crystal & space group & functional & result \\
\hline
YGeO$_3$ & P2$_1$/c & r2SCAN & theoretical E$_{gap}$ 4.56 eV \\
OsMgNdPbO$_6$ & P2$_1$ & r2SCAN & D$_{calc}$ 8.87 g/cm^3; formation energy with respect to competing phases -8 meV/atom \\